C9H9Br3N2O3 (P-1)
functional: r2SCAN+rVV10 shifted to the HSE06 gap
onset of direct absorption at 1 per μm: 4.36 eV
calculated onset above band gap: 0.09 eV
onset of direct absorption at 10 per μm: 4.36 eV
direct absorption at 589 nm: 0.00 per μm
efficiency of an ideal solar cell 0.5 μm thick by direct absorption: 0.0 %

NiFr2O2 (I4/mmm)
functional: r2SCAN+U+rVV10 shifted to the HSE06 gap
onset of direct absorption at 1 per μm: 4.25 eV
calculated onset above band gap: 0.07 eV
onset of direct absorption at 10 per μm: 4.31 eV
direct absorption at 589 nm: 0.00 per μm
efficiency of an ideal solar cell 0.5 μm thick by direct absorption: 0.0 %

Pb2K2Ge2O7 (P-3)
functional: r2SCAN shifted to the HSE06 gap
onset of direct absorption at 1 per μm: 4.38 eV
calculated onset above band gap: 0.25 eV
onset of direct absorption at 10 per μm: 4.58 eV
direct absorption at 589 nm: 0.00 per μm
efficiency of an ideal solar cell 0.5 μm thick by direct absorption: 0.0 %

FeP4O11 (P2_1/c)
functional: r2SCAN+U shifted to the HSE06 gap
onset of direct absorption at 1 per μm: 6.40 eV
calculated onset above band gap: 2.45 eV
onset of direct absorption at 10 per μm: 7.59 eV
direct absorption at 589 nm: 0.00 per μm
efficiency of an ideal solar cell 0.5 μm thick by direct absorption: 0.0 %

C7H3Cl2N (C2/m)
functional: r2SCAN+rVV10 shifted to the HSE06 gap
onset of direct absorption at 1 per μm: 4.27 eV
calculated onset above band gap: 0.15 eV
onset of direct absorption at 10 per μm: 4.35 eV
direct absorption at 589 nm: 0.00 per μm
efficiency of an ideal solar cell 0.5 μm thick by direct absorption: 0.0 %

orthorhombic TiLa2O5
functional: r2SCAN shifted to the HSE06 gap
onset of direct absorption at 1 per μm: 5.30 eV
calculated onset above band gap: 0.17 eV
onset of direct absorption at 10 per μm: 5.47 eV
direct absorption at 589 nm: 0.00 per μm
efficiency of an ideal solar cell 0.5 μm thick by direct absorption: 0.0 %

Pb2SrBr6 (C2/m)
functional: r2SCAN+rVV10 shifted to the HSE06 gap
onset of direct absorption at 1 per μm: 4.11 eV
calculated onset above band gap: 0.19 eV
onset of direct absorption at 10 per μm: 4.64 eV
direct absorption at 589 nm: 0.00 per μm
efficiency of an ideal solar cell 0.5 μm thick by direct absorption: 0.0 %

ordered Hf0.5Zr0.5O2 (I4_1md)
functional: r2SCAN shifted to the HSE06 gap
onset of direct absorption at 1 per μm: 6.01 eV
calculated onset above band gap: 0.08 eV
onset of direct absorption at 10 per μm: 6.25 eV
direct absorption at 589 nm: 0.00 per μm
efficiency of an ideal solar cell 0.5 μm thick by direct absorption: 0.0 %

CaSc2O4 (Cmcm)
functional: r2SCAN shifted to the HSE06 gap
onset of direct absorption at 1 per μm: 5.04 eV
calculated onset above band gap: 0.55 eV
onset of direct absorption at 10 per μm: 5.80 eV
direct absorption at 589 nm: 0.00 per μm
efficiency of an ideal solar cell 0.5 μm thick by direct absorption: 0.0 %

MgNiGeO4 (Imma)
functional: r2SCAN+U shifted to the HSE06 gap
onset of direct absorption at 1 per μm: 5.08 eV
calculated onset above band gap: 1.47 eV
onset of direct absorption at 10 per μm: 5.64 eV
direct absorption at 589 nm: 0.00 per μm
efficiency of an ideal solar cell 0.5 μm thick by direct absorption: 0.0 %

SnFeK2Cl6 (P-1)
functional: r2SCAN+U+rVV10 shifted to the HSE06 gap
onset of direct absorption at 1 per μm: 3.58 eV
calculated onset above band gap: 0.11 eV
onset of direct absorption at 10 per μm: 3.77 eV
direct absorption at 589 nm: 0.00 per μm
efficiency of an ideal solar cell 0.5 μm thick by direct absorption: 0.9 %

Al2MnI6Br2 (C2/m)
functional: r2SCAN+U+rVV10 shifted to the HSE06 gap
onset of direct absorption at 1 per μm: 4.19 eV
calculated onset above band gap: 0.38 eV
onset of direct absorption at 10 per μm: 4.65 eV
direct absorption at 589 nm: 0.00 per μm
efficiency of an ideal solar cell 0.5 μm thick by direct absorption: 0.0 %

HfTl2F6 (P-3m1)
functional: r2SCAN shifted to the HSE06 gap
onset of direct absorption at 1 per μm: 6.25 eV
calculated onset above band gap: 0.21 eV
onset of direct absorption at 10 per μm: 6.42 eV
direct absorption at 589 nm: 0.00 per μm
efficiency of an ideal solar cell 0.5 μm thick by direct absorption: 0.0 %

Rb2KCaBr5 (Immm)
functional: r2SCAN+rVV10 shifted to the HSE06 gap
onset of direct absorption at 1 per μm: 5.10 eV
calculated onset above band gap: 0.25 eV
onset of direct absorption at 10 per μm: 6.18 eV
direct absorption at 589 nm: 0.00 per μm
efficiency of an ideal solar cell 0.5 μm thick by direct absorption: 0.0 %

SnSiP2O8 (C2/m)
functional: r2SCAN shifted to the HSE06 gap
onset of direct absorption at 1 per μm: 5.66 eV
calculated onset above band gap: 0.10 eV
onset of direct absorption at 10 per μm: 5.77 eV
direct absorption at 589 nm: 0.00 per μm
efficiency of an ideal solar cell 0.5 μm thick by direct absorption: 0.0 %

CdCaP2O7 (P-1)
functional: r2SCAN shifted to the HSE06 gap
onset of direct absorption at 1 per μm: 6.64 eV
calculated onset above band gap: 0.90 eV
onset of direct absorption at 10 per μm: 7.53 eV
direct absorption at 589 nm: 0.00 per μm
efficiency of an ideal solar cell 0.5 μm thick by direct absorption: 0.0 %

K2BiMoO8P (Ibca)
functional: r2SCAN shifted to the HSE06 gap
onset of direct absorption at 1 per μm: 4.87 eV
calculated onset above band gap: 0.12 eV
onset of direct absorption at 10 per μm: 4.91 eV
direct absorption at 589 nm: 0.00 per μm
efficiency of an ideal solar cell 0.5 μm thick by direct absorption: 0.0 %

InLiKBr3 (P2_1/m)
functional: r2SCAN+rVV10 shifted to the HSE06 gap
onset of direct absorption at 1 per μm: 3.99 eV
calculated onset above band gap: 0.22 eV
onset of direct absorption at 10 per μm: 4.12 eV
direct absorption at 589 nm: 0.00 per μm
efficiency of an ideal solar cell 0.5 μm thick by direct absorption: 0.1 %

IrMgAgF6 (P-31c)
functional: r2SCAN shifted to the HSE06 gap
onset of direct absorption at 1 per μm: 4.33 eV
calculated onset above band gap: 0.28 eV
onset of direct absorption at 10 per μm: 4.62 eV
direct absorption at 589 nm: 0.00 per μm
efficiency of an ideal solar cell 0.5 μm thick by direct absorption: 0.0 %

AgLiKCl3 (P2_1/m)
functional: r2SCAN+rVV10 shifted to the HSE06 gap
onset of direct absorption at 1 per μm: 4.63 eV
calculated onset above band gap: 0.28 eV
onset of direct absorption at 10 per μm: 6.15 eV
direct absorption at 589 nm: 0.00 per μm
efficiency of an ideal solar cell 0.5 μm thick by direct absorption: 0.0 %

C2H4K2N2O5 (P2_1/c)
functional: r2SCAN+rVV10 shifted to the HSE06 gap
onset of direct absorption at 1 per μm: 4.52 eV
calculated onset above band gap: 0.02 eV
onset of direct absorption at 10 per μm: 4.54 eV
direct absorption at 589 nm: 0.00 per μm
efficiency of an ideal solar cell 0.5 μm thick by direct absorption: 0.0 %

FrGdMo2O8 (P2/c)
functional: r2SCAN+U shifted to the HSE06 gap
onset of direct absorption at 1 per μm: 5.33 eV
calculated onset above band gap: 0.26 eV
onset of direct absorption at 10 per μm: 5.51 eV
direct absorption at 589 nm: 0.00 per μm
efficiency of an ideal solar cell 0.5 μm thick by direct absorption: 0.0 %

Na7Y2P7O24 (P2/c)
functional: r2SCAN shifted to the HSE06 gap
onset of direct absorption at 1 per μm: 7.76 eV
calculated onset above band gap: 1.01 eV
onset of direct absorption at 10 per μm: 8.07 eV
direct absorption at 589 nm: 0.00 per μm
efficiency of an ideal solar cell 0.5 μm thick by direct absorption: 0.0 %

MnH2Cl2 (C2/m)
functional: r2SCAN+U+rVV10 shifted to the HSE06 gap
onset of direct absorption at 1 per μm: 6.48 eV
calculated onset above band gap: 1.85 eV
onset of direct absorption at 10 per μm: 6.62 eV
direct absorption at 589 nm: 0.00 per μm
efficiency of an ideal solar cell 0.5 μm thick by direct absorption: 0.0 %

K2Mo2O5(C2O4)2·2H2O (P21/c)
functional: r2SCAN+U+rVV10 shifted to the HSE06 gap
onset of direct absorption at 1 per μm: 4.16 eV
calculated onset above band gap: 0.01 eV
onset of direct absorption at 10 per μm: 4.66 eV
direct absorption at 589 nm: 0.00 per μm
efficiency of an ideal solar cell 0.5 μm thick by direct absorption: 0.0 %

Pb2Fr3F7 (I4/mmm)
functional: r2SCAN shifted to the HSE06 gap + spin-orbit coupling
onset of direct absorption at 1 per μm: 3.33 eV
calculated onset above band gap: 0.01 eV
onset of direct absorption at 10 per μm: 4.69 eV
direct absorption at 589 nm: 0.00 per μm
efficiency of an ideal solar cell 0.5 μm thick by direct absorption: 2.0 %

CsRhS2O8 (P-3)
functional: r2SCAN shifted to the HSE06 gap
onset of direct absorption at 1 per μm: 4.01 eV
calculated onset above band gap: 0.02 eV
onset of direct absorption at 10 per μm: 4.15 eV
direct absorption at 589 nm: 0.00 per μm
efficiency of an ideal solar cell 0.5 μm thick by direct absorption: 0.0 %

Ca3Mn(SO4)2(OH)6·3H2O (P6_3/mmc)
functional: r2SCAN+U shifted to the HSE06 gap
onset of direct absorption at 1 per μm: 4.91 eV
calculated onset above band gap: 0.28 eV
onset of direct absorption at 10 per μm: 5.30 eV
direct absorption at 589 nm: 0.00 per μm
efficiency of an ideal solar cell 0.5 μm thick by direct absorption: 0.0 %

C12H16BrFN2Pd (P-1)
functional: r2SCAN+rVV10 shifted to the HSE06 gap
onset of direct absorption at 1 per μm: 4.57 eV
calculated onset above band gap: 0.15 eV
onset of direct absorption at 10 per μm: 4.76 eV
direct absorption at 589 nm: 0.00 per μm
efficiency of an ideal solar cell 0.5 μm thick by direct absorption: 0.0 %

FeAsO2Cl (P2_1/m)
functional: r2SCAN+U shifted to the HSE06 gap
onset of direct absorption at 1 per μm: 3.75 eV
calculated onset above band gap: 0.23 eV
onset of direct absorption at 10 per μm: 5.12 eV
direct absorption at 589 nm: 0.00 per μm
efficiency of an ideal solar cell 0.5 μm thick by direct absorption: 0.5 %

Ta2Cu3K3Se8 (C2/c)
functional: r2SCAN+rVV10 shifted to the HSE06 gap
onset of direct absorption at 1 per μm: 2.91 eV
calculated onset above band gap: 0.20 eV
onset of direct absorption at 10 per μm: 3.05 eV
direct absorption at 589 nm: 0.00 per μm
efficiency of an ideal solar cell 0.5 μm thick by direct absorption: 5.5 %

CsLiSO3·2H2O (Cm)
functional: r2SCAN shifted to the HSE06 gap
onset of direct absorption at 1 per μm: 6.39 eV
calculated onset above band gap: 0.48 eV
onset of direct absorption at 10 per μm: 6.47 eV
direct absorption at 589 nm: 0.00 per μm
efficiency of an ideal solar cell 0.5 μm thick by direct absorption: 0.0 %